Relaxed structures from a DFT study of these cases, among others:
- the reaction Cd(acac)* + F* + Hacac(g) → Cd(acac)2* + HF(g) at a top Cd atom (originally bonded to 7 F) on CdF2(111)
- the reaction Cd(acac)2* → Cd vacancy + Cd(acac)2(g) at a top Cd atom (originally bonded to 7 F) on CdF2(111)
- the reaction Cd* + 2 F* → Cd vacancy + CdF2(g) at a top Cd atom (originally bonded to 7 F) on CdF2(111)
- the reaction Cd* + 2 F* + 2 Hacac(g) → Cd vacancy + Cd(acac)2(g) + 2 HF(g) at a top Cd atom (originally bonded to 7 F) on CdF2(111)
- the etch reaction CdF2(s) + 2 Hacac(g) → Cd(acac)2(g) + 2 HF(g) of bulk CdF2 (Fm-3m)
- the reaction Cd(acac)* + F* + Sn(acac)2(g) → Cd(acac)2* + SnF(acac)(g) at a top Cd atom (originally bonded to 7 F) on CdF2(111)
- the reaction Cd* + 2 F* + 2 Sn(acac)2(g) → Cd vacancy + Cd(acac)2(g) + 2 SnF(acac)(g) at a top Cd atom (originally bonded to 7 F) on CdF2(111)
- a top Cd atom (originally bonded to 7 F) carrying 1 acac (the surface has 1 F fewer) on CdF2(111)

They can include metastable forms and reference structures, such as a clean host or a free molecule. Learned potentials proposed many of the starting structures, and made any amorphous part.

A slab (C10Cd36F70H14O4), relaxed in r2SCAN+rVV10 with the first 24 atoms held:
134
Lattice="13.1402 0 0 6.5701 11.3798 0 0 0 27.5" pbc="T T F"
F 0 -0.001 6.001
F 6.57 0 6.001
F 3.285 1.897 6.001
F 9.856 1.896 6
F 6.569 3.794 6.001
F 13.14 3.795 6.001
F 3.284 5.689 6.001
F 9.854 5.689 6.001
F 6.571 7.588 6.001
F 13.14 7.586 6.001
F 9.855 9.484 6
F 16.425 9.484 6.001
Cd 2.191 0 6.79
Cd 8.761 0 6.79
Cd 5.476 1.897 6.79
Cd 12.045 1.897 6.79
Cd 2.19 3.793 6.79
Cd 8.761 3.793 6.791
Cd 5.476 5.689 6.791
Cd 12.046 5.69 6.79
Cd 8.76 7.586 6.79
Cd 15.331 7.586 6.79
Cd 5.476 9.483 6.79
Cd 12.046 9.483 6.789
F 10.958 0.004 7.553
F 7.66 1.897 7.567
F 14.241 1.912 7.576
F 4.371 3.798 7.577
F 10.937 3.793 7.572
F 7.65 5.684 7.566
F 14.233 5.677 7.585
F 4.389 7.593 7.568
F 10.953 7.58 7.553
F 7.673 9.493 7.559
F 14.241 9.476 7.552
F 10.958 11.371 7.562
F 2.202 0.044 9.118
F 8.765 0.004 9.098
F 5.454 1.921 9.115
F 12.068 1.916 9.114
F 8.711 3.798 9.127
F 5.454 5.669 9.128
F 12.041 5.674 9.125
F 8.744 7.557 9.093
F 15.337 7.558 9.112
F 12.065 9.448 9.11
F 5.496 9.511 9.115
F 2.216 3.798 9.153
Cd 10.958 0.024 9.855
Cd 1.12 1.934 9.937
Cd 7.643 1.913 9.904
Cd 10.95 3.795 9.888
Cd 7.625 5.666 9.918
Cd 14.25 5.663 9.938
Cd 4.389 7.59 9.877
Cd 10.94 7.562 9.859
Cd 7.672 9.486 9.861
Cd 14.242 9.475 9.854
Cd 10.957 11.372 9.866
Cd 4.376 3.799 9.964
F 6.569 0.017 10.612
F 9.851 1.916 10.626
F 6.565 7.571 10.641
F 9.838 9.46 10.585
F 16.432 9.474 10.617
F 0.046 0.063 10.677
F 3.319 1.911 10.743
F 13.165 3.799 10.72
F 3.299 5.707 10.731
F 9.804 5.674 10.667
F 13.172 7.524 10.68
F 6.495 3.781 10.782
F 10.945 0.008 12.123
F 10.933 7.592 12.134
F 7.648 9.451 12.142
F 14.214 9.509 12.124
F 10.958 11.242 12.143
F 7.692 1.892 12.213
F 10.995 3.798 12.175
F 4.425 7.645 12.206
F 7.565 5.678 12.273
F 1.16 2.005 12.36
F 14.289 5.603 12.365
F 4.295 3.871 12.471
Cd 9.867 9.418 12.94
Cd 16.442 9.555 12.93
Cd 0.017 0.027 12.956
Cd 3.381 1.726 13.035
Cd 9.836 1.891 12.958
Cd 9.81 5.702 12.967
Cd 16.5 5.853 13.048
Cd 6.602 7.646 12.991
Cd 13.132 7.589 12.965
Cd 13.176 11.32 12.954
Cd 13.016 3.803 13.116
Cd 6.58 3.752 13.163
F 5.495 1.682 13.677
F 8.92 3.806 13.73
F 15.3 7.783 13.717
F 8.735 11.205 13.72
F 11.937 1.782 13.784
F 11.925 5.818 13.78
F 8.778 7.597 13.787
F 12.069 9.419 13.789
F 18.638 9.592 13.761
F 15.354 11.354 13.776
O 5.555 5.981 14.219
O 2.656 2.485 14.967
O 15.726 5.237 15.008
O 6.663 3.468 15.324
C 1.49 2.582 15.397
C 13.873 3.807 15.358
C 14.56 5.068 15.419
H 16.927 7.625 15.372
C 5.338 6.171 15.499
H 5.394 8.31 15.575
H 1.336 0.482 15.768
H 14.261 7.158 15.764
H 12.921 1.375 15.924
H 12.917 3.777 15.875
C 4.742 7.49 15.887
H 12.787 6.159 16.004
C 0.857 1.405 16.092
C 13.868 6.206 16.122
C 6.186 3.964 16.364
C 5.594 5.248 16.49
H 4.573 7.559 16.96
H 1.024 1.522 17.167
H 14.098 6.128 17.19
H 5.597 2.244 17.441
H 5.298 5.537 17.488
C 6.26 3.098 17.596
H 7.272 2.704 17.698
H 5.967 3.618 18.505

A slab (C10Cd36F70H14O4), relaxed in r2SCAN+rVV10 with the first 24 atoms held:
134
Lattice="13.1402 0 0 6.5701 11.3798 0 0 0 27.5" pbc="T T F"
F 0 -0.001 6.001
F 6.57 0 6.001
F 3.285 1.897 6.001
F 9.856 1.896 6
F 6.569 3.794 6.001
F 13.14 3.795 6.001
F 3.284 5.689 6.001
F 9.854 5.689 6.001
F 6.571 7.588 6.001
F 13.14 7.586 6.001
F 9.855 9.484 6
F 16.425 9.484 6.001
Cd 2.191 0 6.79
Cd 8.761 0 6.79
Cd 5.476 1.897 6.79
Cd 12.045 1.897 6.79
Cd 2.19 3.793 6.79
Cd 8.761 3.793 6.791
Cd 5.476 5.689 6.791
Cd 12.046 5.69 6.79
Cd 8.76 7.586 6.79
Cd 15.331 7.586 6.79
Cd 5.476 9.483 6.79
Cd 12.046 9.483 6.789
F 4.382 0 7.569
F 1.105 1.904 7.566
F 7.666 1.896 7.57
F 4.38 3.794 7.574
F 10.942 3.794 7.564
F 7.654 5.683 7.568
F 14.229 5.687 7.573
F 4.386 7.589 7.57
F 10.95 7.584 7.557
F 7.67 9.491 7.564
F 14.239 9.478 7.555
F 17.524 11.378 7.561
F 2.202 0.03 9.123
F 5.471 1.908 9.124
F 12.08 1.906 9.101
F 2.221 3.796 9.128
F 8.73 3.795 9.126
F 5.46 5.664 9.128
F 12.021 5.685 9.122
F 8.737 7.56 9.1
F 15.334 7.58 9.113
F 5.49 9.495 9.121
F 12.045 9.482 9.106
F 15.334 11.378 9.108
Cd 4.377 0.005 9.901
Cd 10.97 0.015 9.872
Cd 1.134 1.918 9.917
Cd 7.665 1.902 9.904
Cd 10.955 3.793 9.874
Cd 7.626 5.661 9.918
Cd 14.238 5.689 9.885
Cd 4.382 7.583 9.881
Cd 10.924 7.58 9.868
Cd 7.665 9.483 9.871
Cd 14.235 9.485 9.862
Cd 4.382 3.787 9.96
F 6.571 0.003 10.649
F 9.897 1.901 10.62
F 13.124 7.579 10.64
F 9.829 9.457 10.616
F 16.439 9.486 10.644
F 0.035 0.048 10.679
F 13.181 3.8 10.658
F 9.787 5.682 10.684
F 16.428 5.698 10.694
F 6.554 7.554 10.652
F 3.322 1.919 10.753
F 6.528 3.774 10.76
F 10.976 0.011 12.186
F 7.789 1.886 12.192
F 11.024 3.808 12.151
F 14.235 5.718 12.214
F 10.914 7.584 12.178
F 17.525 7.603 12.216
F 7.619 9.437 12.153
F 14.243 9.467 12.162
F 10.907 11.268 12.19
F 1.165 1.985 12.298
F 7.528 5.671 12.319
F 4.309 3.887 12.406
Cd 13.15 0.024 12.979
Cd 9.902 1.902 12.968
Cd 13.113 3.825 13.001
Cd 9.832 5.699 12.974
Cd 16.39 5.761 13.017
Cd 6.559 7.619 12.984
Cd 13.102 7.599 12.951
Cd 9.826 9.45 12.968
Cd 16.433 9.514 12.957
Cd 13.178 11.318 12.951
Cd 3.31 1.819 13.109
Cd 6.602 3.722 13.121
F 5.561 1.756 13.503
F 8.967 3.814 13.748
F 8.66 11.227 13.747
F 12.044 1.895 13.791
F 11.997 5.739 13.774
F 8.742 7.584 13.787
F 15.298 7.652 13.779
F 12.07 9.432 13.786
F 18.613 9.521 13.785
F 15.365 11.332 13.779
O 15.096 3.993 14.213
O 5.312 5.897 14.232
O 3.537 1.753 15.289
O 6.727 3.523 15.31
H 14.423 6.332 15.326
H 4.886 8.276 15.444
C 15.117 4.31 15.484
C 5.326 6.181 15.51
H 16.622 7.243 15.63
H 13.177 5.166 15.718
C 14.219 5.433 15.914
C 4.522 7.371 15.942
C 3.521 2.494 16.288
C 6.732 4.253 16.321
C 2.77 3.697 16.429
C 6.037 5.485 16.467
H 14.333 5.665 16.971
H 4.555 7.519 17.019
H 5.17 1.463 17.142
H 8.581 4.07 17.322
H 2.77 4.14 17.416
C 4.3 2.018 17.488
H 7.523 2.679 17.534
C 7.543 3.767 17.495
H 6.024 5.905 17.464
H 3.673 1.336 18.069
H 4.601 2.84 18.138
H 7.22 4.192 18.444

A slab (C10Cd36F70H14O4), relaxed in r2SCAN+rVV10 with the first 24 atoms held:
134
Lattice="13.1402 0 0 6.5701 11.3798 0 0 0 27.5" pbc="T T F"
F 0 -0.001 6.001
F 6.57 0 6.001
F 3.285 1.897 6.001
F 9.856 1.896 6
F 6.569 3.794 6.001
F 13.14 3.795 6.001
F 3.284 5.689 6.001
F 9.854 5.689 6.001
F 6.571 7.588 6.001
F 13.14 7.586 6.001
F 9.855 9.484 6
F 16.425 9.484 6.001
Cd 2.191 0 6.79
Cd 8.761 0 6.79
Cd 5.476 1.897 6.79
Cd 12.045 1.897 6.79
Cd 2.19 3.793 6.79
Cd 8.761 3.793 6.791
Cd 5.476 5.689 6.791
Cd 12.046 5.69 6.79
Cd 8.76 7.586 6.79
Cd 15.331 7.586 6.79
Cd 5.476 9.483 6.79
Cd 12.046 9.483 6.789
F 10.956 0.008 7.554
F 7.662 1.894 7.553
F 14.242 1.913 7.576
F 4.362 3.798 7.58
F 10.938 3.792 7.572
F 7.649 5.692 7.566
F 14.234 5.674 7.592
F 4.39 7.591 7.563
F 10.958 7.579 7.551
F 7.672 9.488 7.563
F 14.242 9.477 7.556
F 10.961 11.37 7.563
F 2.199 0.033 9.113
F 5.451 1.926 9.111
F 12.069 1.914 9.119
F 8.71 3.807 9.118
F 5.45 5.662 9.13
F 12.042 5.673 9.131
F 8.772 7.57 9.094
F 15.333 7.559 9.112
F 12.071 9.442 9.114
F 18.633 9.519 9.11
F 15.343 11.375 9.094
F 2.196 3.795 9.166
Cd 10.957 0.011 9.864
Cd 7.656 1.891 9.855
Cd 14.254 1.933 9.934
Cd 10.944 3.799 9.891
Cd 7.627 5.698 9.908
Cd 4.392 7.591 9.862
Cd 10.946 7.565 9.864
Cd 7.674 9.482 9.876
Cd 14.256 9.467 9.869
Cd 10.962 11.371 9.866
Cd 4.35 3.809 9.967
Cd 14.257 5.663 9.965
F 6.57 0.014 10.6
F 9.851 1.924 10.613
F 6.585 7.589 10.625
F 9.856 9.484 10.608
F 0.054 0.063 10.68
F 3.313 1.884 10.73
F 6.518 3.765 10.726
F 13.128 3.801 10.742
F 9.799 5.671 10.675
F 13.161 7.515 10.693
F 16.436 9.469 10.651
F 16.427 5.715 10.755
F 10.926 0.014 12.122
F 4.478 7.619 12.125
F 10.905 7.585 12.149
F 14.219 9.511 12.129
F 7.711 1.831 12.172
F 10.919 3.802 12.215
F 7.665 9.431 12.164
F 11.008 11.286 12.178
F 7.546 5.729 12.264
F 1.173 2.031 12.361
F 4.244 3.842 12.398
F 14.302 5.584 12.399
Cd 0.057 0.083 12.941
Cd 9.86 9.419 12.944
Cd 3.414 1.75 13.031
Cd 9.85 1.858 12.95
Cd 6.619 3.635 12.982
Cd 9.758 5.696 12.972
Cd 13.116 7.573 12.965
Cd 16.512 9.501 13.013
Cd 13.189 11.286 12.962
Cd 12.999 3.824 13.113
Cd 3.423 5.897 13.14
Cd 6.549 7.676 13.098
F 15.238 7.778 13.69
F 8.786 11.232 13.7
F 5.588 1.731 13.776
F 11.942 1.826 13.78
F 8.802 3.751 13.791
F 11.882 5.799 13.782
F 8.735 7.58 13.831
F 12.052 9.411 13.798
F 18.702 9.756 13.771
F 15.363 11.34 13.807
O 5.795 5.164 14.306
O 4.698 7.502 14.597
O 2.691 2.498 14.968
O 15.74 5.245 15.065
C 1.519 2.578 15.392
C 13.895 3.796 15.376
C 14.565 5.063 15.442
C 5.83 5.102 15.59
H 1.354 0.467 15.697
H 14.174 7.148 15.679
H 7.371 3.656 15.821
C 4.776 7.29 15.849
H 12.953 1.368 15.925
H 5.73 3.009 15.89
H 12.934 3.749 15.881
C 0.893 1.383 16.062
H 12.761 6.103 16.054
C 13.842 6.204 16.112
C 6.362 3.846 16.203
C 5.372 6.146 16.392
H 16.239 8.405 16.485
H 17.751 9.301 16.497
C 17.302 8.333 16.733
H 1.094 1.461 17.136
H 14.136 6.206 17.167
H 6.391 3.892 17.289
H 5.41 6.03 17.465
H 17.415 8.118 17.794

A slab (C10Cd36F70H14O4), relaxed in r2SCAN+rVV10 with the first 24 atoms held:
134
Lattice="13.1402 0 0 6.5701 11.3798 0 0 0 27.5" pbc="T T F"
F 0 -0.001 6.001
F 6.57 0 6.001
F 3.285 1.897 6.001
F 9.856 1.896 6
F 6.569 3.794 6.001
F 13.14 3.795 6.001
F 3.284 5.689 6.001
F 9.854 5.689 6.001
F 6.571 7.588 6.001
F 13.14 7.586 6.001
F 9.855 9.484 6
F 16.425 9.484 6.001
Cd 2.191 0 6.79
Cd 8.761 0 6.79
Cd 5.476 1.897 6.79
Cd 12.045 1.897 6.79
Cd 2.19 3.793 6.79
Cd 8.761 3.793 6.791
Cd 5.476 5.689 6.791
Cd 12.046 5.69 6.79
Cd 8.76 7.586 6.79
Cd 15.331 7.586 6.79
Cd 5.476 9.483 6.79
Cd 12.046 9.483 6.789
F 10.953 -0.001 7.559
F 1.106 1.902 7.567
F 7.665 1.896 7.568
F 4.38 3.793 7.574
F 10.943 3.794 7.562
F 7.653 5.685 7.567
F 14.231 5.687 7.572
F 4.386 7.59 7.571
F 10.949 7.583 7.559
F 7.67 9.492 7.565
F 14.238 9.477 7.556
F 10.952 11.378 7.572
F 2.204 0.028 9.127
F 8.761 -0.001 9.107
F 5.467 1.905 9.125
F 12.081 1.904 9.1
F 2.221 3.792 9.127
F 8.73 3.799 9.121
F 5.457 5.666 9.128
F 12.027 5.685 9.119
F 8.735 7.563 9.101
F 15.334 7.582 9.112
F 5.491 9.501 9.121
F 12.045 9.477 9.111
Cd 4.375 0.004 9.908
Cd 10.969 0.019 9.868
Cd 1.14 1.916 9.917
Cd 7.663 1.901 9.9
Cd 10.95 3.795 9.869
Cd 7.628 5.668 9.916
Cd 14.239 5.687 9.882
Cd 4.379 7.584 9.884
Cd 10.928 7.578 9.872
Cd 7.663 9.48 9.874
Cd 14.234 9.484 9.864
Cd 4.386 3.788 9.959
F 9.892 1.906 10.613
F 13.176 3.793 10.649
F 13.134 7.571 10.649
F 9.831 9.449 10.622
F 16.44 9.493 10.642
F 6.567 0 10.651
F 0.04 0.053 10.684
F 6.536 3.774 10.748
F 9.797 5.687 10.677
F 16.415 5.694 10.691
F 6.543 7.556 10.657
F 3.323 1.926 10.764
F 11.01 3.815 12.148
F 10.969 0.03 12.179
F 7.786 1.88 12.187
F 14.224 5.685 12.225
F 10.929 7.571 12.188
F 17.497 7.599 12.214
F 7.615 9.428 12.152
F 14.245 9.467 12.165
F 10.896 11.267 12.195
F 1.174 2.002 12.313
F 7.554 5.676 12.296
F 4.341 3.91 12.398
Cd 13.143 0.025 12.975
Cd 9.894 1.906 12.965
Cd 13.114 3.816 12.978
Cd 9.83 5.696 12.977
Cd 16.386 5.753 13.015
Cd 6.556 7.627 13
Cd 13.11 7.593 12.959
Cd 9.825 9.448 12.97
Cd 16.433 9.523 12.951
Cd 13.171 11.318 12.953
Cd 3.324 1.842 13.127
Cd 6.626 3.737 13.106
F 5.553 1.761 13.486
F 8.943 3.807 13.746
F 8.634 11.215 13.749
F 12.049 1.917 13.776
F 12.016 5.709 13.785
F 8.761 7.588 13.792
F 15.292 7.641 13.782
F 12.071 9.428 13.783
F 18.596 9.548 13.774
F 15.36 11.334 13.784
O 15.257 3.991 14.225
O 5.422 5.989 14.215
O 3.489 1.582 15.309
O 6.577 3.494 15.286
H 16.876 7.737 15.33
H 13.395 5.521 15.443
C 15.024 4.129 15.507
C 5.152 6.135 15.489
H 14.975 6.26 15.6
H 5.367 8.245 15.717
C 14.369 5.411 15.93
C 4.62 7.471 15.917
C 2.908 1.978 16.338
C 5.979 3.9 16.299
C 5.315 5.152 16.441
C 2.178 3.191 16.477
H 14.236 5.468 17.008
H 4.365 7.491 16.975
H 6.153 1.978 17.193
H 4.954 5.384 17.434
H 2.211 0.332 17.471
H 3.955 0.552 17.539
C 3.004 1.082 17.548
C 6.044 3.011 17.516
H 14.992 3.433 17.479
H 6.928 3.279 18.102
H 5.169 3.126 18.155
H 2.872 1.619 18.486

A molecule (C10CdH14O4), relaxed in r2SCAN+rVV10:
29
C10CdH14O4
Cd 0.016 -0.001 0.015
O 0.219 0.608 -2.04
C 1.197 0.301 -2.791
C 1.109 0.849 -4.19
C 2.314 -0.476 -2.446
C 2.602 -1.079 -1.211
C 3.874 -1.873 -1.081
O 1.896 -1.032 -0.155
H 0.186 0.495 -4.652
H 1.04 1.937 -4.14
H 1.957 0.567 -4.81
H 3.044 -0.629 -3.229
H 4.453 -1.9 -2
H 4.479 -1.444 -0.28
H 3.624 -2.892 -0.777
O -1.742 -1.046 0.687
C -2.484 -0.668 1.648
C -3.66 -1.567 1.923
C -2.314 0.473 2.447
C -1.301 1.443 2.368
C -1.333 2.593 3.339
O -0.33 1.468 1.549
H -4.267 -1.228 2.759
H -3.295 -2.577 2.121
H -4.278 -1.626 1.025
H -3.056 0.626 3.218
H -2.165 2.536 4.037
H -1.393 3.527 2.777
H -0.393 2.616 3.892
